Computed values

rev-vdW-DF2//r2SCAN+rVV10 predicts that the etch step (*O)3Si(NH2) + HF(g) + H2O(g) → (*O)3SiF + H2O(g) + NH3(g) (HF replacing NH2, with H2O as the proton's relay) on α-cristobalite SiO<sub>2</sub> (101) slab, NH<sub>2</sub> coverage 4.9 nm⁻² (periodic slab with a lateral area of 1.63 nm²) (remark: r2SCAN+rVV10 missed its lab check on barriers; the surface is metastable, as it has a lower form) has an activation energy from the adsorbed state of 0.74 eV, a TS energy relative to isolated reactants of -0.54 eV, a backward activation energy E<sub>a</sub>,b (adsorbed products as reference) of 0.87 eV and a maximum energy increase from any state to any later state along the reaction path, counting desorption of 0.81 eV.
RPBE//r2SCAN+rVV10 predicts that the etch step Cl2(g) → Cl (on the site's neighbour Si) + Cl (on the site's own Si), with the surface's Si-Si parted (the first reaction of Cl2 near the Si-Si back bond of (*Si)(*SiH)2SiH) on H-terminated Si(110) (one H per surface Si atom) (periodic slab with a lateral area of 1.25 nm²) (remark: r2SCAN+rVV10 missed its lab check on barriers; another bond may react more easily) has an activation energy from the adsorbed state of 0.62 eV, a TS energy relative to isolated reactants of 0.67 eV, a reverse barrier of 2.22 eV and an overall activation energy (maximum energy increase from any state to any subsequent state) of 0.67 eV.
rev-vdW-DF2//r2SCAN+rVV10 gives the reaction WF6 → WF5* + F* (dissociative adsorption) on bare Ge(100)-p(2×2), buckled-dimer reconstruction (1.28 nm² slab cell) (remark: r2SCAN+rVV10 missed its lab check on barriers; a lower path may exist; the saddle covers only part of the step) an activation energy from the adsorbed state of 0.18 eV, an E<sub>TS</sub> relative to separated reactants of -0.18 eV, a reverse barrier (from the adsorbed state) of 0.19 eV and an overall activation energy, largest rise from any state to a later one of 0.18 eV.
rev-vdW-DF2//r2SCAN+rVV10 predicts that the reaction N-H* + SnMe4 → N-SnMe3* + CH4 (first ligand exchange) on β-phase Si<sub>3</sub>N<sub>4</sub>(0001) at coverages of 6.0 NH<sub>2</sub> nm⁻² and 6.0 NH nm⁻² (periodic cell with a 1.50 nm² cross section) (remark: r2SCAN+rVV10 missed its lab check on barriers) has an activation energy from the adsorbed state of 1.84 eV, a TS energy relative to isolated reactants of 1.41 eV, a reverse energy barrier from the product state before desorption of 2.17 eV and an overall barrier height including desorption, max(E<sub>j</sub> − E<sub>i</sub>) over all states i and later states j of 1.84 eV.